Computed values

B3LYP-D4/C-PCM with no outer waters predicts that aqueous [Fe(C2H3N3)(H2O)5]³⁺ (octahedral, sextet, ligand bound by 1 ring N, protonated at ring N; ligand, in any protonation state: 1,2,4-triazole) has a Fe–N(ring) distance of 2.064 Å, a shortest Fe–O(water) distance of 2.022 Å and a length of the longest iron–water bond of 2.063 Å.
B3LYP-D4/C-PCM with no outer waters gives [Fe(C3H4N2)(H2O)5]²⁺(aq) (octahedral, quintet, ligand bound by 1 ring N, protonated at ring N; ligand, in any protonation state: imidazole) a Fe–N(ring) distance of 2.109 Å, a shortest Fe–O(water) distance of 2.166 Å and a length of the longest iron–water bond of 2.190 Å.